1L-Bi2Se3/1L-WSe2 by r²SCAN+rVV10 (remark: unreliable, as it has next to no gap) => interlayer binding energy 15.3 meV/Å², vdW gap width 3.45 Å
InGaP (In content 87.5%)/In0.75Ga0.25As0.4375P0.5625 heterostructure (substrate: AlP0.4375Sb0.5625(001)) by HSE06 + spin-orbit coupling => band offset CBM(In0.75Ga0.25As0.4375P0.5625) − CBM(In0.875Ga0.125P) -0.162 eV, band offset VBM(In0.875Ga0.125P) − VBM(In0.75Ga0.25As0.4375P0.5625) -0.198 eV, computed band gap Eg of In0.875Ga0.125P 1.40 eV, computed band gap Eg of In0.75Ga0.25As0.4375P0.5625 1.04 eV
Fm-3m SrTe(100) on P63/mmc MoSe2(0001) by r²SCAN+rVV10 => separation work 0.328 J m-2, shortest nearest-neighbor distance across the interface 3.52 Å, dipole potential step across the interface -0.205 eV
GaAs(110) covered by PbTe(110) by r²SCAN+rVV10 => separation work 0.392 J m-2, shortest nearest-neighbor distance across the interface 2.62 Å, dipole potential step across the interface -0.592 eV